* orthorhombic aluminium monosulfide (AlS) [Pnnm]: DFT (PBEsol) hole effective mass (harmonic mean over directions) 0.827 mₑ, Hill shear modulus 15.83 GPa, VRH-averaged elastic modulus E 40.40 GPa, Hill-averaged Poisson ratio 0.276, polycrystalline longitudinal sound velocity 4.855 km/s
* trigonal Sn6Cu3Ag2Co [P3m1]: MACE-MPA-0 (machine-learned potential) bulk modulus B_0 66 GPa